DFT results

MACE-MPA-0+D3(BJ) (machine-learned potential) run on 4H-SiC (space group P63mc) finished: E − E(R3m) = 2.21 meV per atom